Calculated properties

formula; symmetry; theory; modulus of rigidity (Hill average) [GPa]; VRH Young's modulus [GPa]; Voigt-Reuss-Hill Poisson ratio ν_VRH; polycrystalline longitudinal elastic wave velocity vl [km/s]; vt (polycrystal) [km/s]; Debye characteristic temperature from elastic data [K]
monoclinic Ca₂BiF; P2₁/c; PET-MAD-S 1.6+D3(BJ) (machine-learned potential); 23.94; 60.36; 0.261; 3.891; 2.213; 246.7